Computed values

monoclinic CaHfSi2O7 (space group #5)
functional: DFT (LDA)
remark: doubtful: it includes the strain energy of another functional's geometry
formation energy from the elements: -3.51 eV per atom

TlAgTe (space group P-6m2)
functional: DFT (LDA)
formation energy from the elements: -0.07 eV per atom
experiment: TlAgTe (Pnma): formation enthalpy = -63.6 kJ/mol, or -0.22 eV/atom (298 K, EMF)

cubic CoGaGe (space group #216)
functional: DFT-PBEsol
formation energy from the elements: -0.21 eV per atom

tetragonal LaCu2AsP (space group #107)
functional: SevenNet-0 (machine-learned potential)
remark: doubtful: it relaxed to a cell whose proportions differ from the given one's by over 8%
formation energy from the elements: -0.75 eV per atom

tetragonal ordered ZrVSn0.25Ge0.75 (space group #107)
functional: PET-MAD-S 1.6 (machine-learned potential)
formation energy from the elements: -0.63 eV per atom

SrPt3Tl2 (space group P6/mmm)
functional: rSCAN
formation energy from the elements: -0.41 eV per atom

CaBeZn2O4 (space group I-42m)
functional: r²SCAN+rVV10
remark: doubtful: it relaxed to a cell whose proportions differ from the given one's by over 8%
formation energy from the elements: -2.32 eV per atom

hexagonal Zr3Cu3SiGe2 (space group #189)
functional: DFT (LDA)
formation energy from the elements: -0.64 eV per atom

orthorhombic Ba2TiSnO6 (space group #38)
functional: DFT-HSE06
formation energy from the elements: -2.79 eV per atom

rhombohedral CdInSbS (space group #160)
functional: DFT (LDA)
remark: doubtful: it includes the strain energy of another functional's geometry
formation energy from the elements: -0.30 eV per atom

hexagonal MoNiAs (space group #189)
functional: DFT (LDA)
remark: doubtful: it includes the strain energy of another functional's geometry
formation energy from the elements: -0.27 eV per atom

cubic Ca3MgN (space group #221)
functional: optB88-vdW
formation energy from the elements: -0.58 eV per atom

CsCl-type MgTl
functional: DFT-r2SCAN
formation energy from the elements: -0.03 eV per atom
experiment: formation enthalpy = -12 kcal/mol (298 K)

orthorhombic V2W2CN3 (space group #25)
functional: PET-OMAD-S (machine-learned potential)
formation energy from the elements: -0.66 eV per atom

tetragonal ScHfTaO6 (space group #102)
functional: r²SCAN+D3(BJ)-ATM
formation energy from the elements: -3.59 eV per atom

trigonal Lu3As2S (space group #164)
functional: mBEEF
formation energy from the elements: -1.71 eV per atom

normal spinel Mg2TiO4 (space group Fd-3m)
functional: DFT-r2SCAN
formation energy from the elements: -3.22 eV per atom
experiment: formation enthalpy = -2163.3 kJ/mol (298 K)

orthorhombic ordered Ba2Zn0.5Cd0.5 (space group #65)
functional: vdW-DF3-opt1
formation energy from the elements: -0.21 eV per atom

cubic Cs2NaZnF6 (space group #225)
functional: DFT-r2SCAN
formation energy from the elements: -2.62 eV per atom

W2GeSi3 (space group Cm)
functional: TM
remark: doubtful: it includes the strain energy of another functional's geometry
formation energy from the elements: -0.41 eV per atom

KNaIn2Br4 (space group P2/m)
functional: DFT (LDA)
formation energy from the elements: -1.44 eV per atom

orthorhombic Ba2ZnAsP (space group #46)
functional: WC
formation energy from the elements: -0.94 eV per atom

rhombohedral La2Ru3Pt (space group #166)
functional: BEEF-vdW
formation energy from the elements: -0.44 eV per atom

LiZnPS4 (space group I-4)
functional: MACE-MPA-0 (machine-learned potential)
formation energy from the elements: -0.67 eV per atom